| formula | case | theory | remark | TS distance between the Cl and H atoms that become bonded [Å] | transition-state interatomic distance of the Si–H bond broken in the reaction [Å] | transition-state interatomic distance of the Si–Cl bond broken in the reaction [Å] | lower bound on the TS imaginary frequency [1/cm] |
|---|---|---|---|---|---|---|---|
| H-terminated Si0.25Ge0.75(001)-(2×1) apart from the reaction site | reaction Cl* + H* → HCl(g) (recombinative desorption) at neighbouring atoms of two dimers in one row (Si-Cl and Si-H), 2.51 nm² cell | r2SCAN+rVV10 | one random arrangement of the alloy | 1.35 | 2.20 | 3.45 | 125 |